Sr6TiMnSn2O14 (Amm2) was studied in PBEsol (remark: doubtful: the cell and its end members may not have kept one structure), where its mixing enthalpy with respect to I4mm Sr3MnSnO7 and I4mm Sr3TiSnO7 equals -8.189 meV per atom.